{"formula": "BaNb₄O₆", "sg": "P4/mmm", "case": "H-on-O substitution (6-fold site), 1/24 substitution", "xc": "BEEF-vdW", "substitutional energy [eV]": 4.16}
{"formula": "ScZrS", "sg": "P4/nmm", "case": "In-on-Sc substitution, 1/8 substitution", "xc": "PET-OMat-S (machine-learned potential)", "substitutional energy [eV]": 2.28}
{"formula": "AlB2-type ScB₂", "case": "O-on-B substitution, 1/16 substitution", "xc": "HSE06", "substitutional energy [eV]": -0.12}
{"formula": "Y4AsSe3", "sg": "Pm-3m", "case": "Lu substituting for Y (next to 2 As and 4 Se), 1 in 16", "xc": "rev-vdW-DF2", "remark": "doubtful: it includes the strain energy of another functional's geometry", "substitutional energy [eV]": 0.45}